Simulation summary

Within transition-state theory on r2SCAN+rVV10, the reaction 2 SiC4H11O3* → SiC4H12O3* + C4H9 + SiHO3* at a full inhibitor layer of butyltrihydroxysilane (bound by Si(nBu)(OH)3 → SiC4H11O3* + ½ H2; 5.6 per nm²) on clean TiN (100) facet (simulation cell cross-section 1.78 nm²) (remark: this method missed its lab check on layers' densities and losses; other bonds change too; with estimated vibrations) is found to have a Arrhenius activation energy of the forward reaction (250 °C) of 3.23 eV, a log10 of the prefactor of the forward reaction in s⁻¹ (250 °C) of 13.7, a log10 of the rate constant of the forward reaction in s⁻¹ (250 °C) of -17.4 and a log10 of the forward rate per site in s⁻¹, ignoring the reverse reaction (250 °C) of -17.4.
The reaction O-[C3H9Si]* + Mn(iPr-amd)2 → O-Mn(iPr-amd)* + [C3H9Si]iPr-amd (Mn(iPr-amd)2 = bis(N,N'-diisopropylacetamidinato)manganese) at a full inhibitor layer of (dimethylamino)trimethylsilane (bound by SiMe3(NMe2) + H* → SiC3H9* + C2H7N; 0.7 per nm²) on amorphous SiO2 with a methylated surface, used as a model of SiOCH, having 2.8 Si-CH3 and 1.4 OH per square nanometer (simulation cell cross-section 1.45 nm²) was studied in optB88-vdW//r2SCAN+rVV10 (remark: not checked against measurements; one patch of a glass that a learned potential made; the slab may have a lower form), where its transition-state energy (relative to the separated reactants) equals 0.80 eV, its activation barrier (from the adsorbed state) equals 2.21 eV, its reaction energy (from the separated reactants to the adsorbed products) equals -0.57 eV and its reaction energy (from the separated reactants to the separated products) equals 1.03 eV.
Within transition-state theory on optB88-vdW//r2SCAN+rVV10, the reaction Ru(PhEt)(Et-chd) → Ru(PhEt)* + Et-chd (Ru(PhEt)(Et-chd) = (1-ethyl-1,4-cyclohexadiene)(ethylbenzene)ruthenium) on (0001) surface of wurtzite CoO bearing 5.7 bridging OH groups per square nanometre, representing cobalt native oxide (lateral cell area 1.40 nm², under 10 Pa of gas) (remark: r2SCAN+rVV10 missed its lab check on sticking probabilities; a lower path may exist; this method nearly closes the oxide's gap) is found to have a log10 of the reverse rate constant in s⁻¹ (250 °C) of 0.9 and a log10 of the reaction probability per collision (250 °C) of -4.8.
Within optB88-vdW//r2SCAN+rVV10, the reaction Ru(tmm)(CO)3 → Ru(tmm)(CO)2* + CO* (Ru(tmm)(CO)3 = tricarbonyl(trimethylenemethane)ruthenium) at a full inhibitor layer of (dimethylamino)trimethylsilane (bound by SiMe3(NMe2) → SiC3H9* + C2H6N*; 1.2 per nm²), less one molecule per cell, on W(110), with half a layer of O in threefold hollows (2×1) (1.70 nm² cell) (remark: not checked against measurements; from a constrained structure, not a true saddle; other bonds change too; the top may be a constrained point on the way into the layer) is found to have a transition-state energy (relative to the separated reactants) of -0.37 eV and a shift of the transition-state energy by the inhibitor (inhibited less uninhibited surface, each at its best site) of 0.23 eV.
The reaction Ru(C6H6)(chd·H)* + H2 → RuH(C6H6)* + chd·H2 on amorphous HfO2 with 6.7 OH per nm² after the reaction O-H* + Ru(C6H6)(chd) → O-Ru(C6H6)(chd·H)* (lateral cell area 1.19 nm², under 10 Pa of gas) was studied in transition-state theory on ωB97M-V//r2SCAN+rVV10 (remark: not checked against measurements; a lower path may exist; one patch of a glass that a learned potential made; other bonds change too), where its log10 of the net rate per site in s⁻¹, ignoring competing reactions (150 °C) equals -4.1, its log10 of the net rate per site in s⁻¹, ignoring competing reactions (250 °C) equals -2.7, its log10 of the net rate per site in s⁻¹, ignoring competing reactions (350 °C) equals -1.7 and its log10 of the net rate per site in s⁻¹, ignoring competing reactions (450 °C) equals -1.0.
The reaction Ru(EtCp)2 → C14H17Ru* + H* (by C-H scission; Ru(EtCp)2 = bis(ethylcyclopentadienyl)ruthenium) at a full inhibitor layer of chlorotrimethylsilane (bound by SiMe3Cl → SiC3H8Cl* + ½ H2; 2.5 per nm²), less one molecule per cell, on bare Ru(0001) surface (simulation cell cross-section 1.57 nm²) was studied in optB88-vdW//r2SCAN+rVV10 (remark: not checked against measurements; the inhibitors move aside, over an unknown barrier), where its transition-state energy (relative to the separated reactants) equals -0.24 eV, its activation barrier (from the adsorbed state) equals 0.41 eV, its shift of the transition-state energy by the inhibitor (inhibited less uninhibited surface, each at its best site) equals 1.43 eV and its reaction energy (from the separated reactants to the adsorbed products) equals -0.84 eV.
Within r2SCAN+rVV10, tris(acetylacetonato)ruthenium adsorbed on distorted cubic TaN(100), bare (simulation cell cross-section 1.54 nm²) (remark: crowded by its periodic images; the adsorbed molecule has a nearly broken bond; the ideal slab's distortion is peculiar to this cell) is found to have a shortest distance from the molecule's O to the surface's Ta of 1.90 Å, a shortest distance from the molecule's C to the surface's Ta of 2.30 Å, a shortest distance from the molecule's Ru to the surface's N of 2.13 Å, an elongation of the molecule's most stretched Ru-O bond on adsorption of 148 % and a net Bader charge of the adsorbed molecule of -2.73 e.
The reaction N-H* + Hf(NMe2)4 → N-Hf(NMe2)3* + HNMe2 (Hf(NMe2)4 = tetrakis(dimethylamido)hafnium) at a full inhibitor layer of 1,2-ethanedithiol (bound by ethanedithiol + NH2* → C2H5S2* + NH3; 3.4 per nm²) on amorphous Si3N4 film surface with NH2 and NH site densities of 4.3 and 4.3 nm⁻², respectively (simulation cell cross-section 1.16 nm²) was studied in rev-vdW-DF2//r2SCAN+rVV10 (remark: not checked against measurements; its edge-sharing tetrahedra may be unusually reactive; one patch of a glass that a learned potential made; the reference layer relaxed to a lower form; the slab has a lower form), where its reaction energy (from the separated reactants to the adsorbed products) equals 1.24 eV.